Computed values

C28H22Cd3O20P4 (space group P-1, no. 2) by r2SCAN+rVV10 => P 3p orbital occupancy per atom 1.3, occupied P 3p band center relative to the valence band maximum -5.54 eV, O 2p orbital occupancy per atom 4.9, occupied O 2p band center relative to the valence band maximum -3.27 eV
Ba2Pd4GeAs3 (space group P-4m2) by r²SCAN => Ba 5p orbital occupancy per atom 6.0, band center ε_5p − E_F of occupied Ba states -13.18 eV, Pd 4d orbital occupancy per atom 9.3, band center ε_4d − E_F of occupied Pd states -3.20 eV, Ge 4s orbital occupancy per atom 1.6, band center ε_4s − E_F of occupied Ge states -8.21 eV
intermetallic Mn2PtAu4 (space group C2/m, no. 12) by r²SCAN => theoretical band gap with SOC 0.00 eV
strontium vanadium sulfide (Sr2VS4) (space group P2_1/m, no. 11) by r2SCAN+rVV10 => V 3d orbital occupancy per atom 3.7, occupied V 3d band center relative to the valence band maximum -3.14 eV, S 3p orbital occupancy per atom 5.0, occupied S 3p band center relative to the valence band maximum -3.24 eV
ruthenium indium silicide (Ru5InSi4) (space group P4/mmm, no. 123) by r²SCAN => electronic DOS at the Fermi energy 0.20 per eV per atom
intermetallic MgIn4Sn (space group C2/c, no. 15) by r²SCAN => In 5s orbital occupancy per atom 1.3, band center ε_5s − E_F of occupied In states -4.87 eV, In 5p orbital occupancy per atom 1.9, band center ε_5p − E_F of occupied In states -3.49 eV, Sn 5s orbital occupancy per atom 1.6, band center ε_5s − E_F of occupied Sn states -6.78 eV
intermetallic Pd7Pt2 (space group P-31m, no. 162) by r²SCAN => interband contribution to ε_2 at 0.5 eV 77, interband contribution to ε_2 at 0.75 eV 56, interband contribution to ε_2 at 1 eV 43, interband contribution to ε_2 at 1.25 eV 36, interband contribution to ε_2 at 1.5 eV 30, interband contribution to ε_2 at 2 eV 18
strontium hafnium oxide (space group Imma, no. 74) by r²SCAN => bulk modulus K 167 GPa